compound & case & functional & remark & atomic s spin population ρ$_s$ in the PAW sphere [electrons] & spin-up minus spin-down p occupancy of the atom's PAW sphere [electrons] & d contribution to the atomic spin moment inside the PAW sphere [electrons] \\
\hline
amorphous In-Ga-Zn oxide (In:Ga:Zn = 1:2:1) & Zn atom (neighbours O at 1.89, 1.99 and 2.01 Å; nearest metal Ga at 2.91 Å; 1.77 Å from the defect) at an O vacancy (charge +1; the missing O was bonded to 2 Ga and 1 Zn; nearest metals Zn at 1.8 Å, Ga at 1.9 Å, Ga at 2.3 Å, Ga at 2.9 Å and Ga at 3.6 Å) & HSE06 on r2SCAN geometries & a learned potential made the glass; this form is never the stable one in HSE06 & 0.029 & 0.040 & 0.012 \\